Simulation summary

| formula | symmetry | case | method | remark | result |
|---|---|---|---|---|---|
| BaCu | P63/mmc | - | DFT (r2SCAN) | - | phonon energy below which half of the resistivity at 77 K lies 8.0 meV |
| brushite (CaHPO4·2H2O) | - | - | r2SCAN+rVV10 and r2SCAN | - | elastic constant (C46) -3.2 GPa |
| MgCoGe2O6 | #2 | at 300 K | r2SCAN+U | - | lattice thermal conductivity within one 100 nm grain (a) 8.3 W/(m K); lattice thermal conductivity within one 100 nm grain (b) 5.4 W/(m K); lattice thermal conductivity within one 100 nm grain (c) 5.3 W/(m K) |
| YbNiSi2 | Cmcm | - | DFT (r2SCAN) | without LO-TO splitting | highest zone-center phonon frequency 437 cm-1 |
| NH6AsO4 | I-42d | electrons | r2SCAN + spin-orbit coupling | - | Seebeck coefficient at 900 K (doping 1e+18 per cm³) -555 μV/K; Seebeck coefficient at 900 K (doping 1e+19 per cm³) -358 μV/K; Seebeck coefficient at 900 K (doping 1e+20 per cm³) -173 μV/K |
| Cd2GeAs4 | #62 | - | HSE06 + spin-orbit coupling | - | undoped Seebeck coefficient (600 K) -318 μV/K; undoped Seebeck coefficient (900 K) -207 μV/K |
| Sr-Bi compound Sr3Bi2 | #148 | - | HSE06 + spin-orbit coupling | - | undoped conductivity over relaxation time (300 K) 0.020 ×10¹⁸ per Ω m s; undoped conductivity over relaxation time (600 K) 0.41 ×10¹⁸ per Ω m s; undoped conductivity over relaxation time (900 K) 1.4 ×10¹⁸ per Ω m s |
| Mg3ZnO4 | Pmmm | at 300 K | DFT (r2SCAN) | - | frequency below which heat is carried in 100 nm grains (50%) 221 cm-1; frequency below which heat is carried in 100 nm grains (90%) 420 cm-1 |
| cesium dysprosium molybdenum oxide (CsDyMo2O8) | #13 | at 300 K | DFT (r2SCAN) | - | median free path (heat carriers) 2.7 nm; median speed (heat carriers) 1.6 km/s; median lifetime (heat carriers) 2.2 ps |
| Cd4Te2SeS | #121 | - | r2SCAN and r2SCAN+rVV10 | - | electronic permittivity 6.89; ionic permittivity 3.40; refractive index 2.63; birefringence 0.006; reflectance below the gap 0.201; electronic polarisability 38.5 Å³ per formula unit |
| sodium palladium carbide (Na2PdC2) | #164 | CB electrons | r2SCAN + spin-orbit coupling | The undoped crystal's own electrons and holes change the coefficient by 10 μV/K or more up to 10¹⁸ per cm³ at 900 K, and the second set's often at heavier doping and lower temperature too. Those values hang on the gap, and on giving electrons and holes the same relaxation time. r2SCAN usually makes a gap too narrow. HSE06 gives these bands a gap of 1.49 eV | highest power factor over relaxation time (300 K) 8.0 ×10¹⁰ W/(m K² s); highest power factor over relaxation time (600 K) 22 ×10¹⁰ W/(m K² s); highest power factor over relaxation time (900 K) 39 ×10¹⁰ W/(m K² s) |
| La-Pd-Zn compound La3Pd4Zn4 | #71 | - | DFT (r2SCAN) | - | highest phonon frequency 200 cm-1; mean phonon frequency 108 cm-1; Debye temperature of the mean phonon frequency 208 K; widest phonon gap 0 cm-1; zero point energy 20.1 meV/atom; isochoric specific heat at 298 K 0.242 J/(g K) |
| Li8SnO6 | R-3 | - | DFT (r2SCAN) | - | electronic permittivity 3.06; ionic permittivity 7.68; refractive index 1.75; birefringence 0.020; reflectance below the gap 0.074; electronic polarisability 12.7 Å³ per formula unit |
| Ba2Co(PO4)2 | #14 | - | r2SCAN+U | has imaginary modes | highest phonon frequency 1164 cm-1 |
| ordered Hf0.8Ti0.2C | #87 | - | DFT (r2SCAN) | - | nearest neighbours (Ti–C) 2.26 Å; nearest neighbours (Hf–C) 2.28 Å |
| ZnF3 | R-3c | at 300 K | DFT (r2SCAN) | - | frequency below which heat is carried in 100 nm grains (50%) 79 cm-1; frequency below which heat is carried in 100 nm grains (90%) 325 cm-1 |